Calculated properties

At the rev-vdW-DF2 level, the band of the Si-N stretch of NH2 bonded to Si (mixed with the motion of the slab's own bonds; 2 modes per cell) at the reacting site before the step N-H* + HfCl4 → N-HfCl3* + HCl on (2×1)-reconstructed Si(100) surface with each dimer capped by one NH<sub>2</sub> and one H and all NH<sub>2</sub> on the same side of the row (1.2 nm² cell) (remark: not checked against measurements) shows a per-cell infrared absorption intensity for light polarized normal to the surface of 18 km/mol.
At the DFT-PBEsol level, the band of the bend of OH bonded to two Hf (the lower in wavenumber of 2 such; 2 modes per cell) at the reacting site before the step O-H* + SiMe3(NMe2) → O-SiMe3* + HNMe2 on hydroxylated m-HfO<sub>2</sub>(-111) with 2.3 terminal and 2.3 bridging OH groups per nm² (1.3 nm² cell) (remark: not checked against measurements) shows a per-cell infrared absorption intensity for light polarized normal to the surface of 44 km/mol.
At the r²SCAN+rVV10 level, the band of the bend of NH bonded to two Si (the lower in wavenumber of 2 such; one mode per cell) on amorphous Si3N4 with 4.3 F and 4.3 NH per nm² (1.2 nm² cell) (remark: not checked against measurements; one small patch, and a learned potential made the glass) shows a per-cell infrared absorption intensity for light polarized normal to the surface of 0.8 km/mol.
At the r²SCAN+rVV10 level, the band of the Si-H stretch of SiH bonded to three C (4 modes per cell) at the reacting site before the step Si-H* + SiMe3(NMe2) → Si-SiMe3* + HNMe2 on 4H-SiC(0001) slab with one H adsorbed on every first-layer Si atom (1.0 nm² cell) (remark: not checked against measurements) shows a per-cell infrared absorption intensity for light polarized normal to the surface of 68 km/mol.
According to rev-vdW-DF2, the band of the antisymmetric Si-O stretch of OH bonded to Si (mixed with the bend of OH bonded to Si; motion of the slab's own bonds; one mode per cell) at the reacting site before the step O-H* + SiMe3Cl → O-SiMe3* + HCl on amorphous SiO<sub>2</sub> slab bearing 4.1 OH per square nanometer of surface (1.5 nm² cell) (remark: not checked against measurements; one small patch, and a learned potential made the glass) has a per-cell infrared absorption intensity for light polarized normal to the surface of 29 km/mol.
According to r²SCAN+rVV10, the band of the antisymmetric deformation of CH3 bonded to N (the lower in wavenumber of 2 such; 3 modes per cell) at the reacting site after the step Ge-H* + Hf(NEtMe)4 → Ge-Hf(NEtMe)3* + HNEtMe on dimerized Ge(100) slab (2×1 reconstruction, one terminal H per dimer atom) (1.3 nm² cell) (remark: not checked against measurements; this method's intensities are noisy on Si and Ge, and weak ones by twofold or more; the product may have lower forms) has a per-cell infrared absorption intensity for light polarized normal to the surface of 5.1 km/mol.
At the r²SCAN+rVV10 level, the band of the antisymmetric N-H stretch of weakly hydrogen-bonded NH2 bonded to Al (2 modes per cell) at the reacting site before the step N-H* + SiMe3(NMe2) → N-SiMe3* + HNMe2 on AlN(10-10), with one NH2 on each top Al and one H on each top N (0.9 nm² cell) (remark: not checked against measurements) shows a per-cell infrared absorption intensity for light polarized normal to the surface of 0.7 km/mol.
According to r²SCAN+rVV10, the band of the antisymmetric deformation of CH3 bonded to three Ru (the higher in wavenumber of 2 such; one mode per cell) at the reacting site before the step Me* + H* → CH4 (earlier: CH4 dissociates at a bond to H) on clean Ru(0001) surface (1.0 nm² cell) (remark: not checked against measurements) has a per-cell infrared absorption intensity for light polarized normal to the surface of 0.0 km/mol.